DFT results

ZrSnO₄ (Cmmm, #65), -3% biaxial strain in the (010) plane, other dimensions held by rigid-ion Morse (force field) => elastic strain energy 48.74 meV/atom, average in-plane stress (tensile positive) -22.84 GPa
MoSSe, sheet by HSEsol (remark: doubtful) => VBM depth below vacuum 5.75 eV
CoBi₂GeO₆ (R3, #146), -2.25% biaxial strain in the (0001) plane by LDA+U => max. atomic spin moment m_s 2.587 Bohr magnetons
LaLuAl₂O₆ (R32, #155), on the lattice of LaScAl2O6 by hybrid DFT (HSE06) => theoretical minimum direct band gap 6.655 eV
BaCaGe₂O₆ (P4/mmm, #123) by DFT (PBE) (remark: doubtful: it includes the strain energy of another functional's geometry) => E_f -2.20 eV/atom
SnGePbSiO₈ (Imm2, #44) by DFT (PBEsol) => hole eff. mass (directional harmonic avg.) 1.444 m_0, arithmetic mean of the Voigt and Reuss shear moduli 91.98 GPa, Young's modulus E in the Hill approximation 240.2 GPa, Poisson's ratio (Hill) 0.306, longitudinal acoustic velocity (polycrystalline average) 6.797 km s⁻¹
GaAlO3 (R-3), R-3 order with 62% unlike pairs by PET-OMAD-S (machine-learned potential) => cell volume per atom 9.2 Å³ per atom
Mn₂RhCoGe₂ (P-6m2, #187) by optB88-vdW => magnetic moment per atom 1.01 μB per atom